{"compound": "Rb₂Pu₃AsO₁₂", "space_group": "P1̄", "method": "r2SCAN+U", "average Rb Bader charge [e]": 0.92, "average Pu Bader charge [e]": 2.68, "average As Bader charge [e]": 2.90, "average O Bader charge [e]": -1.07}
{"compound": "Y₂RhGa₃", "space_group": "Cm", "method": "r2SCAN", "average Y Bader charge [e]": 1.65, "average Rh Bader charge [e]": -1.49, "average Ga Bader charge [e]": -0.60}
{"compound": "C₂₀H₃₄N₆NiO₄", "space_group": "P1̄", "method": "r2SCAN+rVV10", "average N Bader charge [e]": -1.12, "average H Bader charge [e]": 0.08, "average Ni Bader charge [e]": 1.21, "average C Bader charge [e]": 0.40, "average O Bader charge [e]": -1.27}
{"compound": "K₂MoO₃S", "space_group": "C2/m", "method": "r2SCAN", "average K Bader charge [e]": 0.86, "average Mo Bader charge [e]": 2.45, "average O Bader charge [e]": -1.05, "average S Bader charge [e]": -1.03}
{"compound": "Ba₂ZnSbS₅", "space_group": "Cmc2₁", "method": "r2SCAN+rVV10", "average Ba Bader charge [e]": 1.48, "average Zn Bader charge [e]": 0.92, "average Sb Bader charge [e]": 1.45, "average S Bader charge [e]": -1.06}
{"compound": "RaAl2S4", "space_group": "Cccm", "method": "r2SCAN+rVV10", "average Ra Bader charge [e]": 1.59, "average Al Bader charge [e]": 2.35, "average S Bader charge [e]": -1.57}
{"compound": "Ca₃Mg₂Al₉", "space_group": "Immm", "method": "r2SCAN", "average Ca Bader charge [e]": 1.32, "average Mg Bader charge [e]": 1.46, "average Al Bader charge [e]": -0.76}
{"compound": "CoRu₂Ga₃", "space_group": "P4/mmm", "method": "r2SCAN", "average Co Bader charge [e]": -0.25, "average Ru Bader charge [e]": -0.60, "average Ga Bader charge [e]": 0.48}
{"compound": "BaNi2In2", "space_group": "P4/nmm", "method": "r2SCAN", "average Ba Bader charge [e]": 1.21, "average Ni Bader charge [e]": -0.57, "average In Bader charge [e]": -0.04}
{"compound": "ZrNiZn", "space_group": "P6̄2m", "method": "r2SCAN", "average Zr Bader charge [e]": 1.54, "average Ni Bader charge [e]": -1.18, "average Zn Bader charge [e]": -0.36}
{"compound": "La2NiRu", "space_group": "Amm2", "method": "r2SCAN", "average La Bader charge [e]": 1.15, "average Ni Bader charge [e]": -0.98, "average Ru Bader charge [e]": -1.32}
{"compound": "Cr₃Se₄", "space_group": "P3̄m1", "method": "r2SCAN+rVV10", "average Cr Bader charge [e]": 1.17, "average Se Bader charge [e]": -0.88}
{"compound": "NaSrBr₂Cl", "space_group": "Cmcm", "method": "r2SCAN+rVV10", "average Na Bader charge [e]": 0.88, "average Sr Bader charge [e]": 1.61, "average Br Bader charge [e]": -0.82, "average Cl Bader charge [e]": -0.84}
{"compound": "Ca₂FeAlAsO₃", "space_group": "P4/nmm", "method": "r2SCAN", "average Ca Bader charge [e]": 1.54, "average Fe Bader charge [e]": 0.45, "average Al Bader charge [e]": 2.56, "average As Bader charge [e]": -1.17, "average O Bader charge [e]": -1.64}
{"compound": "Pd₁₄PtCu", "space_group": "Amm2", "method": "r2SCAN", "average Pd Bader charge [e]": -0.01, "average Pt Bader charge [e]": -0.28, "average Cu Bader charge [e]": 0.35}
{"compound": "NaNiInCl6", "space_group": "P-31c", "method": "r2SCAN+U", "average Na Bader charge [e]": 0.90, "average Ni Bader charge [e]": 1.19, "average In Bader charge [e]": 1.76, "average Cl Bader charge [e]": -0.64}